Calculated properties

| crystal | symmetry | functional | remark | CBM effective mass [m0] |
|---|---|---|---|---|
| GeIn3SbS7 | P3m1 | rVV10 | doubtful: the gap is so narrow that the bands may be inverted | 0.46 |